HSE06 run on YRhPtSi2 (P4/nmm) finished: N(E) within ~0.4 eV of E_F = 0.265 states/eV per atom
PBEsol run on rock-salt LaS (Fm-3m), neutral La vacancy, 32-atom cell finished: N(E) within ~0.4 eV of E_F = 0.513 states/eV per atom
PBEsol run on Ir-Co compound IrCo7 (Fm-3m, no. 225), Ni dopant on a Co site (next to 12 Co), substituted fraction x = 1/28 finished: N(E) within ~0.4 eV of E_F = 1.316 states/eV per atom, spin polarization around the Fermi energy = -37.94 %, total spin moment per cell = 44.65 Bohr magnetons, max. atomic spin moment m_s = 1.881 Bohr magnetons
HSE06 run on titanium niobium germanide Ti2NbGe2 (P4/mbm, no. 127), neutral Nb vacancy, 40-atom supercell finished: N(E) within ~0.4 eV of E_F = 0.433 states/eV per atom
HSE06 run on scandium zirconium sulfide ScZr3S (Pm-3m, no. 221) finished: N(E) within ~0.4 eV of E_F = 0.582 states/eV per atom
r2SCAN run on Co-Ru-Ni-Ga compound CoRuNiGa3 (I4/mmm, no. 139) finished: N(E) within ~0.4 eV of E_F = 0.315 states/eV per atom
r2SCAN run on A15 Ta3Sn, Ni dopant on a Ta site, substituted fraction x = 1/24 finished: N(E) within ~0.4 eV of E_F = 0.781 states/eV per atom
PBEsol+U+SOC run on barium vanadium oxide Ba5V5O14 (P-3m1, no. 164) finished: N(E) within ~0.4 eV of E_F = 0.172 states/eV per atom, max. atomic spin moment m_s = 2.167 Bohr magnetons, maximum absolute site-resolved orbital moment m_orb = 0.859 Bohr magnetons
r2SCAN run on Ba-In-Bi compound BaIn3Bi2 (C2/m, no. 12) finished: N(E) within ~0.4 eV of E_F = 0.370 states/eV per atom, arithmetic mean of the Voigt and Reuss shear moduli = 10.65 GPa, polycrystalline Young's modulus (Hill) = 28.20 GPa, ν (Hill average) = 0.324, speed of sound (longitudinal, polycrystalline) = 2.344 km s⁻¹, polycrystalline shear wave velocity = 1.195 km s⁻¹
r2SCAN+D4 run on In3Al3N4As2 (Cm, no. 8), neutral In vacancy (site 1 of 3), 36-atom supercell finished: N(E) within ~0.4 eV of E_F = 0.137 states/eV per atom
r2SCAN run on zirconium tantalum aluminum carbide ZrTa5Al2C4 (P-3m1, no. 164), W dopant on a Ta site (site 3 of 3), substituted fraction x = 1/20 finished: N(E) within ~0.4 eV of E_F = 0.241 states/eV per atom
PBEsol run on lanthanum scandium carbide LaScC (Pmmn, no. 59), neutral native Sc interstitial, 36-atom supercell finished: N(E) within ~0.4 eV of E_F = 0.848 states/eV per atom
mBEEF run on SrLa5Au6 (C2/m) finished: N(E) within ~0.4 eV of E_F = 0.728 states/eV per atom
r2SCAN run on NiGeP3 (Cc, no. 9), neutral Ni vacancy, 30-atom supercell finished: N(E) within ~0.4 eV of E_F = 0.266 states/eV per atom
LDA run on Sr-Au-Zn compound SrAuZn (Pnma, no. 62) finished: N(E) within ~0.4 eV of E_F = 0.559 states/eV per atom
HSEsol run on CrPd3 (Fmmm), neutral O interstitial, 32-atom cell finished: N(E) within ~0.4 eV of E_F = 0.618 states/eV per atom, spin polarization around the Fermi energy = -13.72 %, total spin moment per cell = 1.667 Bohr magnetons, max. atomic spin moment m_s = 3.611 Bohr magnetons
PBEsol run on IrIn8O8 (I4/mmm), neutral Ir-on-In antisite (site 1 of 2), 34-atom cell finished: N(E) within ~0.4 eV of E_F = 0.090 states/eV per atom, total spin moment per cell = 0.000 Bohr magnetons, max. atomic spin moment m_s = 0.000 Bohr magnetons
PBEsol run on lanthanum aluminum silicide La2AlSi (Amm2, no. 38), neutral native Al interstitial, 48-atom supercell finished: N(E) within ~0.4 eV of E_F = 0.824 states/eV per atom
r2SCAN run on Ta3V2C5 (C2/m), Ge substituting for C (next to 3 Ta and 3 V), 1 in 15 finished: N(E) within ~0.4 eV of E_F = 0.348 states/eV per atom
BEEF-vdW run on Ru-Co compound RuCo3 (P-6m2, no. 187) finished: N(E) within ~0.4 eV of E_F = 1.172 states/eV per atom, spin polarization around the Fermi energy = -22.96 %, max. atomic spin moment m_s = 1.687 Bohr magnetons
HSE06 run on MnPt2Cu5 (Pbam), neutral Pt vacancy, 32-atom cell finished: N(E) within ~0.4 eV of E_F = 0.212 states/eV per atom, total spin moment per cell = 0.002 Bohr magnetons, max. atomic spin moment m_s = 4.364 Bohr magnetons
LDA run on PbPdO2 (lead palladium oxide) (Imma, no. 74) finished: N(E) within ~0.4 eV of E_F = 0.136 states/eV per atom
r2SCAN+rVV10 run on 6R-tantalum diselenide (R3m, no. 160) finished: N(E) within ~0.4 eV of E_F = 0.530 states/eV per atom
r2SCAN run on hafnium selenide Hf5Se4 (I4/m, no. 87), neutral Se vacancy, 27-atom supercell finished: N(E) within ~0.4 eV of E_F = 0.546 states/eV per atom